At the HSE06 hybrid DFT level, the Cl interstitial in InAs shows a distance from the Cl atom to its nearest neighbour, As (charge +1) of 2.46 Å.